First-principles data

formula	space group	case	method	remark	result
Ca2Pd4ZnGe3	P-4m2	In substituting for Pd (site 1 of 3), 1 in 16	r2SCAN	-	N(E) within ~0.4 eV of EF 0.452 states/eV per atom
ordered In0.5Ga0.5Se	Pmn2_1, #31	-	r2SCAN	doubtful: it includes the strain energy of another functional's geometry	heat of formation -0.6 eV atom⁻¹
Ta2CoSi2	C2/m	-	mBEEF	-	N(E) within ~0.4 eV of EF 0.491 states/eV per atom
rhodium monoarsenide	-	slab model of the (100) surface, about 11 Å thick, with Sb for the outermost As	r2SCAN	-	WF 4.7 eV